Calculated properties

compound, space group, system, functional, result
Ti₃Zn₂Al, #123, -, r2SCAN, c-axis resistivity–mean free path product 19.15 10⁻¹⁶ Ω m²
TiNbAs, #129, on the lattice of ScNbAs, PBEsol, c-axis resistivity–mean free path product 22.07 10⁻¹⁶ Ω m²
Cd₃Au₂Zn, #123, -, r2SCAN, c-axis resistivity–mean free path product 12.32 10⁻¹⁶ Ω m²
LaSc₂Mg₃, #123, -, r2SCAN, c-axis resistivity–mean free path product 26.51 10⁻¹⁶ Ω m²
HfVGe, #129, -, PBEsol, c-axis resistivity–mean free path product 32.43 10⁻¹⁶ Ω m²
Ti2TaNbGe2, P-4m2, -, PBEsol, c-axis resistivity–mean free path product 21.30 10⁻¹⁶ Ω m²
CaTaGe, P4/nmm, -, PBEsol, c-axis resistivity–mean free path product 79.81 10⁻¹⁶ Ω m²
LaPtAs, #194, -, PBEsol, c-axis resistivity–mean free path product 110.6 10⁻¹⁶ Ω m²; Poisson's ratio (Voigt–Reuss–Hill average) 0.329; polycrystalline longitudinal sound velocity 4.064 km s⁻¹; transverse wave speed cT in a polycrystalline solid 2.054 km s⁻¹; ΘD (elastic) 245.2 K